Calculated properties

| crystal | space group | system | theory | dNN(Ba–N) at q = +2 [Å] | off-center displacement of Ba (charge state +2) [Å] | dNN(Ba–N) at q = +1 [Å] | off-center displacement of Ba (charge state +1) [Å] | dNN(Ba–N) at q = 0 [Å] | off-center displacement of Ba (charge state 0) [Å] |
|---|---|---|---|---|---|---|---|---|---|
| wurtzite AlN | No. 186 | point defect Ba(Al) | DFT-HSE06 | 2.34 | 0.15 | 2.33 | 0.18 | 2.36 | 0.16 |